compound & symmetry & system & theory & theoretical gravimetric H$_{2}$O release capacity [%] \\
\hline
monoclinic Mg(OH)$_{2}$·H$_{2}$O & C2 & species: H2O, start: crystal & r2SCAN+D3 & 47.2 \\